1. Tl2O [R-3m], nanosheet, 1 layer: HSE06 calculated band gap 1.4 eV
2. BiCdS2Cl [Pnma], (001) surface plane, 6.3 Å film: HSE06@PBE electron affinity χ 4.0 eV
3. MoWS3Se [Pm], nanosheet, 3 layers: optB86b-vdW (remark: doubtful) effective mass of electrons 0.52 m_e
4. Cr3Ti3C2N4 [P3m1]: MACE-MPA-0 (machine-learned potential) incompressibility 223 GPa
5. CsH2PO4 [P21/m], Si substituting for P, 1 in 4: PBE+D3 (remark: doubtful: it includes the strain energy of another functional's geometry) ΔE_sub 1.0 eV
6. InGaP2 [P3m1], (11-20) surface, 8.1 Å film: PBEsol (remark: doubtful: it includes the strain energy of another functional's geometry) surface energy per unit area 0.6 J/m²
7. rhombohedral Bi2Te3 [R-3m], sheet, 2 layers: r2SCAN+rVV10 electron affinity χ 4.4 eV [experiment: Bi2Te3 (R-3m): electron affinity = 5.2 eV]
8. cubic SrTiO3 [Pm-3m], Ca substituting for Sr, 1 in 8: PBEsol calculated largest eigenvalue gap in the neighborhood of the Fermi level 1.857 eV, calculated energy gap between occupied and unoccupied states 1.857 eV [experiment: undoped SrTiO3 (Pm-3m): band gap = 3.2 eV (298 K)]
9. YRh2 [Fd-3m]: PBEsol electronic DOS in a window of about ±0.4 eV centered on the Fermi energy 0.704 states/eV per atom
10. GeSiCSn [P3m1], (11-20) surface plane, 3.8 Å film: PBE+D3(BJ) (remark: doubtful: it includes the strain energy of another functional's geometry) surface energy per unit area 0.9 J/m²
11. GaTe, nanosheet: r²SCAN electron affinity χ 3.7 eV
12. brucite-type H2NiO2, nanosheet, 1 layer: LDA electron affinity χ 1.1 eV
13. NbAsP [C2/m], (100) surface plane, 4.0 Å film: PBE average nearest-neighbor distance 2.539 angstrom, extent of the slab's atomic coordinates along the surface normal 1.854 angstrom, shortest interatomic distance d_min 2.484 angstrom
14. FeSi-type BeAu, (001) surface plane, 11.6 Å film: PBEsol+D3(BJ) (remark: doubtful: it includes the strain energy of another functional's geometry) surface energy per unit area 2.3 J/m²
15. zincblende ZnSe, (110) surface plane, 6.0 Å film: PBEsol surface energy per unit area 0.4 J/m² [experiment: surface energy = 0.6 J/m² ((110) face, fracture energy, fracture experiments)]
16. C40 VSi2: BLYP calculated band gap 0.0 eV [experiment: band gap = 0 eV (a metal, no gap)]
17. Al4Tl4P4Sb3As [P3m1]: PET-MAD-S 1.6 (machine-learned potential) ΔHf -0.1 eV atom⁻¹
18. wurtzite InN [P63mc], (11-20) surface plane, 7.1 Å film: PW91 electron affinity χ 4.8 eV [experiment: InN (P63mc): electron affinity = 5.8 eV (approximate)]
19. CoFe [Cmmm], (100) surface, 9.9 Å film: r²SCAN work function 3.8 eV
20. Ga6TeS2Se3 [P321]: PET-OMAD-S+D3(BJ) (machine-learned potential) ΔHf -0.5 eV atom⁻¹
21. InSb, thin (100)-oriented layer, about 12 Å thick, with As for the outermost Sb: PBEsol work function 4.4 eV
22. SnGeO4 [P2/c], neutral O vacancy (next to 1 Ge and 2 Sn), 24-atom cell: r²SCAN mean outward relaxation of the nearest neighbours around the defect -0.038 angstrom, largest atomic shift in the host crystal 0.231 angstrom
23. BiLaSr [I4/mmm], (100) surface plane, 4.9 Å film: PBE average nearest-neighbor distance 3.371 angstrom, extent of the slab's atomic coordinates along the surface normal 3.525 angstrom, shortest interatomic distance d_min 3.361 angstrom
24. ordered CdTe0.25Se0.75 [P63mc]: PBE (remark: doubtful: it includes the strain energy of another functional's geometry) ΔE_mix vs. P63mc CdTe and P63mc CdSe 6.642 meV/atom